Calculated properties

## tetragonal CaIr$_2$In$_7$ in I4/mmm
r2SCAN results
bandwidth of hyperbolic dispersion: 0.00 eV
C*$_{ab}$: 9
L* value: 83
a* value: -2
yellowness (b*): 9
lowest plasma energy E$_p$ over electric-field directions: 5.34 eV

## anatase IrO2 in I41/amd
isotropic Eliashberg theory in PBEsol results
isotropic Eliashberg T$_c$: 0.3 K